DFT results

HISS gives a (001) slab of orthorhombic Ba2AuSe (Cmcm) (t_film = 11.8 Å) a work function of 2.25 eV.
OFR2 predicts that a (001) slab of monoclinic Mg2Au2Ag3 (C2/m) (t_film = 12.9 Å) has a work function of 4.08 eV.
AM05 gives the (110) surface of TiTaW2 (F-43m) (11.2 Å film) a work function of 4.20 eV.
rVV10 predicts that a thin film exposing the (0001) face of MgGa2 (≈10 Å thick, Ga → Sn substitution at the outermost Ga sites) (remark: doubtful) has a work function of 4.64 eV.
rMS-RPBEl predicts that a thin film exposing the (100) face of SrRhZn (approximately 9 Å thick, indexed in the unit cell of the ordered structure) has a work function of 2.89 eV.
DFT-HSE06 gives a (001) slab of orthorhombic FePd3Cu (Cmcm) (t_film = 3.9 Å) a work function of 4.74 eV.
BLYP predicts that the (010) surface of Au4Cu5Zn (C2/m) (5.8 Å film) has a work function of 4.34 eV.
DFT-PBEsol predicts that a (001) slab of orthorhombic Nb6Mo5Co (Immm) (t_film = 13.5 Å) has a work function of 4.67 eV.